* monoclinic Ca₅Au₄ (No. 14), r2SCAN structure, axes c < a < b: HSE mean Fermi velocity 5.18 ×10⁵ m/s
* AlSb, C_Al defect: DD-RSH-CAM (remark: this method missed its lab check on levels) emission width at 300 K (hole capture at charge -1) 0.18 eV